With HSE06, we obtain for a (1 1 0)-oriented surface of HfPt2 (I4/mmm) (film 12.1 angstroms in thickness) a computed band gap of 0.00 eV.

With PBEsol, we obtain for TiCoPt2Al2 (Pm) a computed band gap of 0.00 eV.

With PBEsol+D3(BJ)+SOC, we obtain for Ba2Ag (P-3m1) a computed band gap of 0.00 eV.

Calculations on the (001) surface of KLiO (Cmce) (9.6 Å film) with HSEsol yield a computed band gap of 3.22 eV.

Calculations on Pd2Cu7Al3 (Imm2) with HSE06 yield a computed band gap of 0.00 eV.

With r2SCAN, we obtain for a (0 1 0)-oriented surface of Ca2PtAu (Amm2) (film 7.8 angstroms in thickness) a computed band gap of 0.00 eV.

With r2SCAN, we obtain for a (10-11)-oriented surface of YTi6Sn4 (R-3m) (film 9.6 angstroms in thickness) a computed band gap of 0.00 eV.

Calculations on BiSbSe2Cl2 (Pm) with rVV10 yield a computed band gap of 0.73 eV.

With HISS, we obtain for a (1 0 0)-oriented surface of Cd3SnSe4 (I-42m) (film 6.2 angstroms in thickness) a computed band gap of 1.93 eV.

With r2SCAN+D3(BJ)-ATM, we obtain for VRh2Ga (I4/mmm) a computed band gap of 0.00 eV.

Calculations on eta-Mn3N2 with PBEsol+DMFT (remark: not the ground state) yield a computed band gap of 0.00 eV.

Calculations on a (11-20) film of CuFeSb (~8 Å thick) with HSE06 yield a computed band gap of 0.00 eV.

With LDA, we obtain for GaSb (P4_2/mnm) a computed band gap of 0.00 eV. As measured, GaSb (zincblende, F-43m) has a band gap of 0.75 eV (300 K, direct).

Calculations on a sheet of CrSeI (Pmmn) (3-layer) with HSEsol yield a computed band gap of 0.90 eV.

With HISS, we obtain for Ca4Ag2Ga (R-3m) a computed band gap of 0.00 eV.

Calculations on KZnP (P6_3/mmc) with HSE06 yield a computed band gap of 1.64 eV.

Calculations on a (0 1 0)-oriented surface of InGa2Al2P5 (Cm) (film 7.8 angstroms in thickness) with HISS yield a computed band gap of 2.34 eV.

Calculations on a sheet of In4Se3S (Pm) (2-layer) with HISS yield a computed band gap of 2.26 eV.

With vdW-DF-cx, we obtain for Pb4ZnCdSn2Te8 (I4/mmm) a computed band gap of 0.00 eV.

Calculations on AlGaPbBr6 (R3) with DD-r2SCANH yield a computed band gap of 4.53 eV.

With HISS, we obtain for a (0 0 1)-oriented surface of Ti2Nb (I4/mmm) (film 17.5 angstroms in thickness) a computed band gap of 0.00 eV. When bulk Ti2Nb (phase not stated) is measured, the band gap is 0 eV (a metal, no gap).

Calculations on a (0001)-oriented surface of Co3Ga2Al2 (R-3m) (film 6.4 angstroms in thickness) with HISS yield a computed band gap of 0.00 eV.

Calculations on a (1 1 0)-oriented surface of MgScZr2 (Pmm2) (film 10.3 angstroms in thickness) with HSE06 yield a computed band gap of 0.00 eV.

With HSE06, we obtain for a (1 1 0)-oriented surface of FrK2As (Fm-3m) (film 11.7 angstroms in thickness) a computed band gap of 0.41 eV.